zincblende manganese mononitride, +1% equibiaxial strain in (110) by PBEsol → crystallographic density D_x 6.141 g/cc, mean nearest-neighbour (NN) spacing 1.819 Å, minimum first-shell distance around N 1.819 Å, longest N–neighbour distance in the first coordination sphere 1.827 Å, strain perpendicular to the (110) plane -1.769 %
fluorite titania (Fm3̄m) by Buckingham (force field) → energy per atom referenced to the C2/m structure 39.36 meV/atom
B2 MnPd (Pm3̄m) by PBEsol (remark: not the ground state) → crystallographic density D_x 9.247 g/cc, mean nearest-neighbour (NN) spacing 2.660 Å, unit-cell parameter a 3.071 Å, mean bond length between the Mn site and its 8 nearest neighbours 2.660 Å [expt.: a = 3.16 Å (β, CsCl type, approximate)]
Ti₂TaAlC₂ (P6₃/mmc), -2.4% equibiaxial strain in (0001) by LDA → theoretical band-gap energy 0.00 eV
AlB3P4 (P-6m2) by PBE+D3(BJ) → cell volume per atom 17.7 Å³/atom
ZrSnSe₄ (P3̄m1), -1% equibiaxial strain in (0001) by LAK → theoretical minimum direct energy gap 1.451 eV
Ti₆AlSiC₄ (P6̄m2), -2.25% equibiaxial strain in (0001) by MACE-MPA-0 (machine-learned potential) → cell volume per atom 12.0 Å³/atom
CoAgCu₂ (P2) by EAM (force field) → minimum optical phonon frequency ω_min at the Γ point (imaginary modes negative) 52.53 cm⁻¹